Computed values

| Formula | System | Functional | Remark | Energy of mixing from Sb2S3 and Sb2Se3 as such sheets [meV/atom] |
|---|---|---|---|---|
| Sb4SeS5 | sheet | PBEsol | doubtful: the cell and its end members may not have kept one structure | 1.783 |
| Sb2Se2S | atomically thin sheet | HSE03 | doubtful: it includes the strain energy of another functional's geometry | 0.535 |